With r²SCAN+rVV10//rev-vdW-DF2, we obtain for Al(iPr-amd)I2 adsorbed on Al/Cu-terminated η2-CuAl(001) (axes b < c < a) (iPr-amd: N,N'-diisopropylacetamidinate) (remark: the same calculation in rev-vdW-DF2 missed its lab check; some starts fell apart, so it may be short-lived) an energy of adsorption (negative = exothermic) of -2.07 eV and a formation energy referenced to solid Al and gas-phase CH$_4$, NH$_3$, HI and H$_2$ of 1.90 eV.
Calculations on an O atom (bonded to 2 Si and Ti of the surface) of reacted SO2 (split into 2 × O (on Si and Ti) and S (on Si and Ti)) on pristine (001) facet of C54-type TiSi$_2$ (adsorbed at a surface density of 0.64 × 10¹⁴ per cm²) with r²SCAN on r²SCAN+rVV10 geometries (remark: the thin slab distorts; the surface is metastable, as it has a lower form; other products may be lower) yield a ground-state Bader charge of O of -1.61 e, a net Bader charge of the core-ionized oxygen atom, core-hole charge included of -1.02 e and an increase in the adsorbate's Bader electron population with the core hole (an overestimate of the charge transfer) of 0.41.
Calculations on the third transition state in the aqueous cleavage of the Ge-Si bond of GeH(OH)2-SiH3 (a cluster model of SiGe) by NH2O⁻ (3 further explicit waters, etchant at 1 mol/L, associative path; at this point: H transfer) with ωB97M-V/SMD//B3LYP-D4 yield an IAO charge on the central Ge atom of 1.45 e and a net atomic charge of the leaving Si from IAO population analysis of -0.02 e.
With HSE06 on r²SCAN geometries, we obtain for a Ga atom (bonded to 4 O; 3.97 Å from the defect) at an O vacancy holding one H (charge +1; as H on metal; the missing O was bonded to 3 Ga; nearest metals Ga at 1.8 Å, Ga at 2.2 Å, Ga at 2.3 Å, Ga at 3.1 Å and Ga at 3.6 Å) in Ga$_2$O$_3$ in the amorphous phase (remark: such values missed their lab check; a learned potential made the glass) a nuclear quadrupole coupling constant C_Q of ⁷¹Ga of 23.0 MHz.
With DFT-PBEsol, we obtain for the step along [01-1] (that of faces tilted towards (111)) on the (211) surface of W [Im-3m] (unreconstructed, one layer high, from the vicinal (433) surface with terraces 6.4 Å wide) a reduction in step energy per period due to relaxation of 194 meV, a number of extra broken bonds per step period relative to the terraces (3.28 Å cutoff) of 1.33, a unit cell length along the step edge of 4.46 Å and a height of the surface step of 1.29 Å.
With r²SCAN+rVV10, we obtain for the GaN (0001) face bearing NH$_3$ on one in four first-layer Ga atoms and NH$_2$ on all the others, once Br has displaced 1.0 NH$_2$/nm² (periodic surface cell, 1.05 nm² in area) (remark: the polar slab has an unscreened field) a vacuum level shift relative to the unmodified surface, referenced to the electrostatic potential deep in the slab of 0.35 eV.
With binary-encounter-Bethe (BEB) theory on Hartree-Fock orbitals with an ωB97M-V threshold, we obtain for gaseous GaH2(OiPr) (name: dihydrido(isopropoxo)gallium) (remark: this method missed its lab check) a peak electron-impact TICS of 13.1 Å².
Calculations on an O atom (bonded to 1 In and 2 Ga at 1.82 to 2.10 Å) in amorphous indium gallium zinc oxide with an atomic ratio of In:Ga:Zn = 1:4:1 (undefected host, quenched structure no. 6) with LAK on r²SCAN geometries (remark: such values missed their lab check; a learned potential made the glass) yield a C_Q(¹⁷O) of 5.26 MHz.
Calculations on a free-standing 2.06 nm thick (0001) film of Pd2Al3 [P-3m1] (20 atomic layers, both faces Al-terminated and cut 1.02 Å above the next Pd layer, 300 K, current along [11-20]) with RPBE on rescaled r²SCAN geometries (remark: not checked against measurements) yield a ballistic conductance per width G/W at -0.2 eV relative to the Fermi level of 15.4 G₀/nm, a ballistic conductance per width G/W at -0.1 eV relative to the Fermi level of 14.0 G₀/nm, a ballistic conductance per width G/W at +0.1 eV relative to the Fermi level of 13.8 G₀/nm and a ballistic conductance per width G/W at +0.2 eV relative to the Fermi level of 14.0 G₀/nm.
With r²SCAN+rVV10//rev-vdW-DF2, we obtain for the reaction Cu(P(CH3)3)(acac)* → Cu(CH3C(O)CHC(CH2)O)(P(CH3)3)* + H* on Al-terminated θ-CuAl2(001) precovered with 15.9 Al per nm² (1.83 nm² cell, acac: acetylacetonate) (remark: the same calculation in rev-vdW-DF2 missed its lab check on clean surfaces' barriers; the surface itself rearranges) an E$_a$,app (from the gas-phase reactant) of -1.97 eV.
With DFT (r2SCAN), we obtain for interstitial H near the interface of HfSiO4 on Si(001) (0.2 Å into the amorphous HfSiO4 from interface 2, the lower (001) face of Si against HfSiO4, bonded to 1 O at charge +1, bonded to 1 Si at charge -1, Fermi level at the VBM of Si, against H2 molecules) (remark: one site in one model; its depth differs with its charge; not checked against measurements) a ΔE$_f$, charge state +1 of 0.33 eV.
Calculations on the reaction O-WCl4* + H2O + H2O → O-WCl3(OH)* + HCl + H2O (co-reactant's ligand exchange; following O-H* + WCl5 → O-WCl4* + HCl; the grafted W is bonded to one O and one OH of the surface) on α-cristobalite SiO$_2$(101) with 4.9 single Si-OH groups per nm² (slab model with a 1.63 nm² lateral cell) with rev-vdW-DF2//r²SCAN+rVV10 (remark: r2SCAN+rVV10 missed its lab check on barriers; a higher saddle may lie on the way; a lower path may exist; the saddle may be that of another motion) yield a transition-state energy relative to the adsorbed state of 1.33 eV, a ΔE‡ measured from the infinitely separated reactants of -0.63 eV, an activation energy of the reverse reaction starting from an intermediate of 0.92 eV and an overall energy barrier including desorption (largest rise from any state to a later one) of 2.08 eV.
Calculations on gaseous TaCl5(SMe2) (name: pentachloro(dimethyl sulfide)tantalum) with binary-encounter-Bethe (BEB) theory on G0W0 levels//ωB97X-D3(BJ) (remark: not checked against measurements) yield a Maxwellian EII rate coefficient at kT_e = 2 eV of 6.8e-16 m³/s, a Maxwellian EII rate coefficient at kT_e = 3 eV of 6.3e-15 m³/s, a Maxwellian EII rate coefficient at kT_e = 5 eV of 4.4e-14 m³/s and a Maxwellian EII rate coefficient at kT_e = 10 eV of 2.3e-13 m³/s.
Calculations on the (Ta$_{Hf}$ + Y$_{Hf}$) complex in HfO$_2$ [Pca2$_1$] (charge +1, spin 1/2, about C1 symmetry, nucleus: Hf with 7 O at 2.03 to 2.28 Å, 4.53 Å from the atom with the most spin) with r²SCAN on HSE06 geometries (remark: the electron may be partly the host's own; the isotropic part lacks core polarization) yield a ¹⁷⁷Hf Fermi contact hyperfine interaction of 1.23 MHz and a ¹⁷⁷Hf anisotropic hyperfine parameter b (A∥ = a + 2b) of 2.04 MHz.
With PBE0-D3(BJ) on r²SCAN+rVV10 geometries, we obtain for the reaction Ge-Se + H2 → Ge-H + H-Se of one molecule with one Ge-Se bond in GeSe glass (attack on Ge bonded to 3 Se, cleaving one typical 2.52 Å bond to Se that bridges 2 Ge at 109°) (remark: the same calculation in r2SCAN+rVV10 missed its lab check on reaction energies; a learned potential made the glass; the attacked bond doesn't fully break; includes a lasting rearrangement of the glass) a reaction energy ΔE referenced to the isolated molecule and the bare glass, negative if favorable of 1.10 eV.
With r²SCAN with semicore states, we obtain for a Ga atom (bonded to 5 O at 1.87 to 2.02 Å) in amorphous In-Ga oxide (In:Ga = 1:1) (defect-free, quenched sample 5) (remark: such values missed their lab check; a learned potential made the glass) a nuclear quadrupole coupling constant C_Q of ⁷¹Ga of -15.6 MHz.